## 4H-SiC [P63mc], defect pair of a Mg atom occupying a Si lattice site and an O atom occupying a C lattice site, 4H polytype, charge +1, spin 1/2, on the hexagonal site of C and the quasi-cubic site of Si, about C1 symmetry, nucleus: Si with 4 C at 1.86 to 1.90 Å, 1.86 Å from the atom with the most spin
r²SCAN on HSE06 geometries results
remark: the isotropic part lacks core polarization
²⁹Si isotropic hf coupling (A_xx + A_yy + A_zz)/3: 23.7 MHz
axial spin-dipolar term b of the ²⁹Si A-tensor (A∥ = a_iso + 2b): -0.76 MHz

## diamond cubic Si, defect pair of an In substitutional and a Cr interstitial, charge +1, spin 2, about Cs symmetry, nucleus: Si with 4 Si at 2.32 to 2.36 Å, 4.84 Å from the atom with the most spin, mean of 2 alike
DFT-HSE06 results
remark: the isotropic part lacks core polarization
²⁹Si isotropic hf coupling (A_xx + A_yy + A_zz)/3: -4.92 MHz
axial spin-dipolar term b of the ²⁹Si A-tensor (A∥ = a_iso + 2b): -0.17 MHz